{"compound": "Pt2CuGe", "space_group": "P4/mmm", "method": "DFT (r2SCAN)", "mean Bader basin volume (Pt) [Å³]": 17.2, "mean Bader basin volume (Cu) [Å³]": 10.1, "mean Bader basin volume (Ge) [Å³]": 12.3}
{"compound": "hexagonal MnNi3", "space_group": "P6_3/mmc", "method": "DFT (r2SCAN)", "unscreened plasma energy of free electrons [eV]": 5.43, "plasmonic quality −ε1/ε2 at 633 nm": 0.09, "sunlight absorbed by an opaque piece [%]": 37, "daylight through a 10 nm film [%]": 19, "width of hyperbolic range [eV]": 0.00, "mean interband ε2 from 800 to 2500 nm": 30}
{"compound": "monoclinic C13H15NO6", "space_group": "P2_1", "method": "r²SCAN+rVV10", "mean Bader basin volume (C) [Å³]": 8.5, "mean Bader basin volume (H) [Å³]": 5.2, "mean Bader basin volume (O) [Å³]": 16.2, "mean Bader basin volume (N) [Å³]": 6.8}
{"compound": "trigonal Cs3Ca2SnCl9", "space_group": "P-3m1", "method": "r²SCAN+rVV10", "formation energy [eV per atom]": -2.35}